Calculated properties

formula; system; method; remark; result
gaseous SiMe3(OMe); name: methoxytrimethylsilane; G0W0@ωB97X-D3(BJ)//ωB97X-D3(BJ); not checked against measurements; "ionisation energy of occupied level 11, counted from the highest, degenerate levels grouped 22.1 eV; ionisation energy of occupied level 12, counted from the highest, degenerate levels grouped 22.2 eV; ionisation energy of occupied level 13, counted from the highest, degenerate levels grouped 23.1 eV; ionisation energy of occupied level 14, counted from the highest, degenerate levels grouped 30.9 eV"
gaseous GeH2(PMe3); name: dihydrido(trimethylphosphine)germanium; G0W0@ωB97X-D3(BJ)//ωB97X-D3(BJ); not checked against measurements; "ionisation energy of occupied level 11, counted from the highest, degenerate levels grouped 23.2 eV; ionisation energy of occupied level 12, counted from the highest, degenerate levels grouped 25.0 eV"